First-principles data

compound, symmetry, case, lab value, functional, remark, result
Ga4InPt3Ca2, P-4m2, -, -, rev-vdW-DF2, -, DOS within ~0.4 eV of EF 0.451 states/eV per atom
ScYAs2O8, I-4m2, "Y_Sc^{0}, relative to the pure elements, supercell of 48 atoms", -, MACE-MPA-0+D3(BJ) (machine-learned potential), -, defect formation energy -1.0 eV
Mg4Au3Ga, P4/mmm, "Sn substituting for Ga, 1 in 4", -, BEEF-vdW, doubtful: it includes the strain energy of another functional's geometry, substitutional energy 0.2 eV
cinnabar-type HgSe, -, "Pb_Hg, 1 of 12 replaced", undoped HgSe (F-43m): band gap 0.0 eV (zero-gap material), DD-RSH-CAM, -, theoretical largest spacing between adjacent energy levels near the Fermi level 1.176 eV; theoretical HOMO-LUMO gap 1.176 eV
Al3Cu2NiY3, P-62m, "(10-10)-oriented surface, t_film = 18.0 Å", -, hybrid DFT (HSE06), -, theoretical band-gap energy 0.0 eV
Rb2NiBr5, I4mm, -, -, MACE-MPA-0 (machine-learned potential), -, cell volume per atom 36 Å³/atom
PdKCsH4, I-4m2, "(100)-oriented surface, t_film = 15.2 Å", -, SCAN+rVV10, doubtful: it includes the strain energy of another functional's geometry, surface energy γ 0.2 J/m^2
NiRuTa2Si2, R3m, -, -, MACE-MPA-0 (machine-learned potential), -, lowest Γ-point phonon frequency excluding acoustic modes (imaginary reported as negative) 83.03 cm-1